Computed values

1. CsGaC2S6 (R-3): WC (remark: doubtful) mean electron effective mass 0.57 electron masses